crystal & case & functional & remark & result \\
\hline
gaseous LaCl2I & name: dichloroiodolanthanum & ωB97M-V//ωB97X-D3(BJ) & - & cation energy change on optimisation from the neutral molecule's geometry -0.73 eV; ΔE for anion relaxation from the neutral equilibrium structure -0.16 eV \\
gaseous IF6 & name: iodine hexafluoride & binary-encounter-Bethe (BEB) theory on Hartree-Fock orbitals with an ωB97M-V threshold & not checked against measurements; its ionization threshold is unsure & total electron-impact ionization cross section Q$_{ion}$(100 eV) 8.38 Å²; total electron-impact ionization cross section Q$_{ion}$(200 eV) 8.02 Å²; total electron-impact ionization cross section Q$_{ion}$(500 eV) 5.46 Å²; total electron-impact ionization cross section Q$_{ion}$(1000 eV) 3.52 Å² \\
isolated Cu⁰–Cs⁰ atom pair & most stable electronic state found, E = 0 for the dissociated atoms & scalar-relativistic Hartree-Fock & not checked against measurements & interaction energy ΔE$_{int}$ at 0.8 Å 449.9 eV; interaction energy ΔE$_{int}$ at 0.9 Å 272.3 eV; interaction energy ΔE$_{int}$ at 1 Å 167.4 eV; interaction energy ΔE$_{int}$ at 1.1 Å 105.8 eV; interaction energy ΔE$_{int}$ at 1.2 Å 68.67 eV; interaction energy ΔE$_{int}$ at 1.3 Å 45.61 eV \\
monoclinic HfO$_2$ & C interstitial, M$_{tot}$ = 1 μ_B at q = -3, M$_{tot}$ = 0 μ_B at q = -4, metastable state at q = -3 & DD-r2SCAN & one charge is never the lowest (negative U); the same atoms are lower as another defect; an unsure charge correction & (3-/4-) defect level above the top of the valence band 4.42 eV; (3-/4-) defect level below the bottom of the conduction band 2.16 eV \\
In-Ga-Zn oxide (amorphous, 1:2:1 metal atomic ratio) & In atom (neighbours O at 2.12, 2.18, 2.20, 2.20, 2.21 and 2.30 Å; nearest metal Zn at 3.11 Å; 6.17 Å from the defect) at an O vacancy holding one H (charge 0; as H on metal; the missing O was bonded to 1 In and 2 Ga; nearest metals Ga at 1.9 Å, In at 2.1 Å, Ga at 2.6 Å, Zn at 2.7 Å and In at 3.3 Å) & HSE06 on r2SCAN geometries & not checked against measurements; a learned potential made the glass; this method's Ga and In couplings were 30 to 70% too small in two measured radicals; the isotropic part lacks core polarization; this form is never the stable one in HSE06 & isotropic part of the ¹¹⁵In hyperfine tensor 46.3 MHz; smallest-magnitude eigenvalue of the In-115 hyperfine matrix 44.0 MHz; ¹¹⁵In hyperfine coupling tensor principal component (intermediate in magnitude) 44.2 MHz; strongest principal hyperfine coupling to the indium-115 nucleus 50.7 MHz \\
orthorhombic Hf0.5Zr0.5O2(100) on amorphous SiO2 & O atom (bonded to 2 Hf at 2.08 to 2.23 Å and 2 Zr at 2.14 to 2.27 Å; 2.6 Å from the defect's centre; 5.1 Å into the orthorhombic Hf0.5Zr0.5O2 from the interface) at an O vacancy (charge +2; 5.7 Å into the orthorhombic Hf0.5Zr0.5O2 from the interface) in a stack & HSE06 & one small model of the interface; the alloy is an ordered stand-in; atoms move off their sites; the defect has rebonded away from its first site & ground-state O partial charge from intrinsic atomic orbitals -0.79 e \\
Si dangling bond (back-bonded to one Ge, one O and one Si) with added H near the interface between HfO$_2$/SiO$_2$ and Si$_{0.5}$Ge$_{0.5}$(001) strained to the Si lattice & distance into Si$_{0.5}$Ge$_{0.5}$ from interface 1: 0.6 Å (upper (001) face of Si$_{0.5}$Ge$_{0.5}$, SiO$_2$ overlayer) & r²SCAN & one site in one model; a lower structure may be missing; includes a wider rearrangement of the stack; the same calculation in HSE06 missed its lab check & binding energy (positive if bound) relative to interstitial H 6.7 Å into the Si0.5Ge0.5 (Fermi level at the VBM of Si0.5Ge0.5) 2.60 eV \\
the reaction RuO(Cp)* → Ru(Cp)* + O* on Ru(0001) & - & rev-vdW-DF2 & - & r(Ru···O) of the scissile bond in the transition structure 2.60 Å; magnitude of the TS imaginary frequency with the slab atoms held fixed 86 cm⁻¹; Bader charge on the adsorbate in the transition state (net) -0.57 e; ZPE correction to the forward barrier -0.02 eV \\